The reaction Sn(tfac)* + F* + Htfac(g) → Sn(tfac)2* + HF(g) (tfac = trifluoroacetylacetonate) at a top Sn atom (originally bonded to 5 O and 1 F) on fluorinated rutile SnO2(110), with 9.3 F per nm² (1.29 nm² cell) was studied in HSE06-D3(BJ)//r²SCAN+rVV10 (remark: not checked against measurements; a state may be metastable; sensitive to the slab's thickness), where its reaction energy of the ligand's uptake equals 2.10 eV.

Within rev-vdW-DF2, an ordered monolayer of the alkyne C12H5F17 (R-C≡CH → RCC* + ½ H2, R = 1H,1H,2H,2H-perfluorodecyl) on pristine (111) facet of Al (packing density 2.42 molecules/nm², 1 per supercell) (remark: not checked against measurements; a thicker slab binds a little more weakly) is found to have a reaction energy per molecule (from the uncoated surface and the gas, negative if favourable) of -1.17 eV and a reaction energy per area (from the uncoated surface and the gas, negative if favourable) of -2.8 eV/nm².

Within r²SCAN+rVV10//rev-vdW-DF2, CHCHCHCHC* dissociation to CCHCHCHC* + H* at the (111) surface of platinum (remark: not checked against measurements) is found to have a reaction energy (each species adsorbed separately) of -0.11 eV.

Within r²SCAN+rVV10, initially bare α-Al2O3(1-102), after adsorbing 4.1 HF per nm² (1.22 nm² cell) is found to have a highest occupied level of the slab's upper half (relative to vacuum) of -8.13 eV and a lowest unoccupied level of the slab's upper half (relative to vacuum) of -2.47 eV.

Within RPBE on rescaled r²SCAN geometries, the F-N pair (F off-centre on a vacant Mo site and interstitial N) in Mo (Im-3m) (108-site supercell, 2.66 Å apart, sharing no host neighbours, F beside 4 Mo, N beside 5 Mo) (remark: not checked against measurements; may include binding to the vacancy beside F; the interaction reaches far, so further shells and periodic images may matter) is found to have a binding energy (positive if they attract) of 0.763 eV.

Within harmonic transition-state theory on rev-vdW-DF2, the surface reaction CHCN_ads → CH_ads + CN_ads at the Al/Ru-terminated (110) surface of RuAl (remark: this method missed its lab check on barriers) is found to have a log10 of the forward rate constant in s⁻¹ (200 °C) of 8.3, a log10 of the forward rate constant in s⁻¹ (300 °C) of 9.2, a log10 of the forward rate constant in s⁻¹ (400 °C) of 9.8 and a log10 of the backward rate constant in s⁻¹ (300 °C, per site at unit coverages) of 1.1.

A surface In atom (bonded to 5 O, and to Cl of the adsorbate; 0.8 Å below the adsorbate-free surface's top heavy atom; one of 2 alike) beside reacted SiCl4 (split into Cl3Si (on O) and Cl (on In)) on clean bixbyite In₂O₃(111) surface (θ = 0.56 nm⁻²) was studied in PBEsol ΔSCF on r²SCAN+rVV10 geometries (remark: its lab check passed, but had no case like this; other products may be lower), where its core-level In 3d5/2 binding-energy shift (relative to the substrate's own line) equals -0.02 eV.

Within r²SCAN with a full core hole, an O atom (neighbours Zn at 1.91 Å (which has 4 O), Zn at 1.92 Å (4 O), Zn at 2.06 Å (4 O), Zn at 2.08 Å (5 O)) in non-crystalline Ga-Zn oxide of metal composition Ga:Zn = 1:5 (melt-quench model no. 5, without defects, 1 eV smearing, energy calibration from the experimental ZnO peak position) (remark: not checked against measurements; a learned potential made the glass) is found to have a peak cross-section of the O K-edge absorption (1st of 2 peaks) of 0.97 Mb and a peak cross-section of the O K-edge absorption (2nd of 2 peaks) of 0.82 Mb.

Within optB88-vdW//rev-vdW-DF2, adsorbed SiH₂I₂ on the mixed Ru/Si-terminated (110) surface of CsCl-type RuSi with a precoverage of 12.3 O atoms per nm² (simulation cell of 0.97 nm² in the surface plane) (remark: the same calculation in rev-vdW-DF2 missed its lab check on clean surfaces; the surface itself rearranges; the layer rearranges into a lower form than its reference; it may split as it lands; the search may have missed a lower arrangement of the layer; may include a further rebuilding of the surface; it binds differently on the clean surface) is found to have a change in adsorption energy from the clean surface (positive if weaker) of 0.95 eV.

Within LAK on r²SCAN geometries, an O atom (bonded to 2 Ga and 1 Zn; 3.13 Å from the defect) at an O vacancy (charge 0; the missing O was bonded to 2 Ga and 1 Zn; nearest metals Ga at 1.7 Å, Zn at 1.7 Å, Ga at 2.4 Å, Ga at 3.2 Å and Ga at 3.5 Å) in non-crystalline Ga-Zn oxide of metal composition Ga:Zn = 2:1 (remark: such values missed their lab check; a learned potential made the glass) is found to have a quadrupole coupling C_Q of ¹⁷O of 4.79 MHz.

A pair made of a substitutional silicon impurity at the aluminum site and an oxygen vacancy in rhombohedral perovskite lanthanum aluminium oxide (lowest formation energy configuration for each q) was studied in r2SCAN (remark: rough, as the host's stress is far from linear; the pair may not be bound; not checked against measurements), where its lowest principal value of the elastic dipole (positive if it expands the crystal) (charge +3, Fermi level at the valence band top) equals -3.3 eV, its middle principal value of the elastic dipole (positive if it expands the crystal) (charge +3, Fermi level at the valence band top) equals -1.8 eV and its highest principal value of the elastic dipole (positive if it expands the crystal) (charge +3, Fermi level at the valence band top) equals 1.3 eV.

Within ωB97M-V with measured sublimation enthalpies and rev-vdW-DF2's formation energy of the solid, 5 Ti(CH₃)Cl₃ (g) + 18 SiH₄ (g) → Ti₅Si₃ (s) + 15 SiH₃Cl (g) + 11 H₂ (g) + 5 CH₄ (g) (remark: this method missed its lab check) is found to have a reaction enthalpy at 298 K of -7.67 eV.

Interstitial Cu in zinc-blende InP (F-43m) (charge +1) was studied in HSE06 (remark: rough, as it relaxed to another structure than r2SCAN's; that move may be an artifact of one k-point), where its distance from Cu to In (the 4th to 6th nearest In) equals 3.04 Å and its stretching force constant between Cu and In (the 4th to 6th nearest In) equals 0.9 eV/Å².

Cu substituting for Co at the coincidence interface of Si-terminated CoSi2(111) with N-terminated wurtzite AlN(000-1) (one solute atom per 1.10 nm², matched at 9:13 surface cells, rotated by 13.9°, AlN strained by 0.7% and 0.7%) was studied in RPBE (remark: not checked against measurements; an idealized interface, with no sites tried inside the AlN), where its segregation energy from a substitutional site in bulk CoSi2 (negative if bound) (most stable site) equals -0.75 eV.

Within PBEsol on rescaled r²SCAN geometries, a freestanding 1.07-nm-thick (100)-oriented thin film of Cu (copper) (No. 225) (6 atomic layers thick, top surface covered by an ordered chlorine overlayer at 7.8 atoms nm⁻²) is found to have a density of states at the Fermi level (per atom of the conductor) of 0.239 states/(eV atom).

Within DD-PBE0 on HSE06 geometries, a pair made of a substitutional gallium impurity at the zirconium site and a substitutional silicon impurity at the zirconium site in monoclinic zirconium(IV) oxide (No. 14) (charge 0, spin 1/2, about C1 symmetry, nucleus: Ga with 6 O at 1.92 to 2.10 Å, part of the defect, 4.93 Å from the atom with the most spin) (remark: a lower, rearranged state exists) is found to have a quadrupole coupling eQVzz/h of ⁶⁹Ga of 20.6 MHz and a net spin on the atom (in its Voronoi cell) of 0.000 electrons.

the aqueous equilibrium [TiO(OH)4]²⁻ + C4H6O5 ⇌ [Ti(C4H3O5)(OH)3]²⁻ + 2 H2O (ligand, in any protonation state: L-malate) was studied in r²SCAN-D4/SMD//B3LYP-D4 with 12 explicit outer waters (remark: not checked against measurements, and ωB97M-V/SMD's mean absolute error on binding constants is 2.5 log units), where its log10 of the equilibrium constant at 25 °C equals 14.4.

Within PBEsol ΔSCF on r²SCAN+rVV10 geometries, a Cl atom (bonded to Ta, and to Ge of the surface) of intact adsorbed TaCl5 on bare Ge(100), with buckled dimers (p(2×2)) (coverage 0.78 per nm²) (remark: not checked against measurements) is found to have a core-level Cl 2p3/2 binding-energy shift (relative to Cl bonded to Ta in gaseous TaCl5, a mean over 5 such atoms) of -2.34 eV.

A substitutional lithium impurity at the gallium site in zinc blende gallium monophosphide (charge -1, spin 1/2, about C3v symmetry, nucleus: Ga with 4 P at 2.34 to 2.38 Å, 2.34 Å from the atom with the most spin, mean of 3 alike) was studied in HSE06 (remark: the isotropic part lacks core polarization), where its isotropic ⁶⁹Ga hyperfine coupling a equals -53.5 MHz and its axial ⁶⁹Ga hyperfine coupling b (A∥ = a + 2b) equals 2.50 MHz.

Within optB86b-vdW, a bilayer of MoSSe (S-Mo-Se from the bottom) on MoSSe (Se-Mo-S from the bottom) sliding from AbA BcB to AbA CaC stacking (under a vertical pressure of 1 GPa, sites lettered from the bottom, anions in capitals) (remark: not checked against measurements; sensitive to the choice of valence shells) is found to have a sliding barrier of 23.21 meV per unit cell, a sliding barrier per area of 2.577 meV/Å² and a peak interlayer shear stress of 698 MPa.

Within rev-vdW-DF2, the band of the rock of CH3 bonded to Si (the 3rd highest in wavenumber of 3 such; one mode per cell) at the reacting site after the step Hf-O-H* + SiMe3(NMe2) → Hf-O-SiMe3* + HNMe2 (earlier: HfCl4 binds at O-H and loses Cl as HCl, then H2O replaces the grafted group's Cl with OH, releasing HCl (three times)) on alpha-cristobalite SiO₂ (101) surface carrying 4.9 × 10¹⁴ single silanols/cm² (lateral cell size 1.6 nm²) (remark: such values missed their lab check in r2SCAN+rVV10; another conformer than in r2SCAN+rVV10; the product may have lower forms) is found to have a harmonic wavenumber of 658 cm-1.

A substitutional nitrogen impurity at the oxygen site in anatase titanium(IV) oxide (total magnetization (μB): 1 for q = +4, 2 for q = +3, metastable minimum for q = +4) was studied in DD-r²SCAN (remark: it has rearranged away from the named sites; one charge is never the lowest (negative U); from an extrapolated curve; such values missed their lab check), where its relaxation energy (charge +3, from the geometry of charge +4) equals 3.86 eV.

the reaction Ru(EtCp)2* + O* → Ru(EtCp)* + cyclo[C(CH2CH3)CHCH(O)CHCH]* on Ru(10-11) was studied in harmonic transition-state theory on RPBE//rev-vdW-DF2 (remark: only an estimate, as no saddle converged), where its log10 of the forward rate constant in s⁻¹ (200 °C, per site at unit coverages) equals -3.6, its log10 of the forward rate constant in s⁻¹ (300 °C, per site at unit coverages) equals -0.6, its log10 of the forward rate constant in s⁻¹ (400 °C, per site at unit coverages) equals 1.6 and its log10 of the backward rate constant in s⁻¹ (300 °C, per site at unit coverages) equals -9.7.

The reaction Zn(C2H5)2(g) + H* → ZnC2H5* + C2H6(g) (exchange with a surface group; the molecule's C atom bonds to the surface group's H atom, and the rest of the molecule stays on the surface) at a surface N atom on H-covered AlN(000-1) (H on three top atoms in four, 1.00 nm² cell) was studied in transition-state theory on rev-vdW-DF2//r²SCAN+rVV10 (remark: not checked against measurements), where its log10 of the rate of crossing the barrier in s⁻¹ (from the gas at 1 Torr, per free site, 1100 °C) equals 1.2, its log10 of the rate of crossing the barrier in s⁻¹ (from the gas at 1 Torr, per free site, 1350 °C) equals 1.3, its log10 of the rate of crossing the barrier in s⁻¹ (from the gas at 1 Torr, per free site, 1600 °C) equals 1.4, its log10 of the rate constant of crossing the barrier in s⁻¹ (from the adsorbed state, 1100 °C) equals 9.6, its log10 of the rate constant of crossing the barrier in s⁻¹ (from the adsorbed state, 1350 °C) equals 10.1 and its log10 of the rate constant of crossing the barrier in s⁻¹ (from the adsorbed state, 1600 °C) equals 10.5.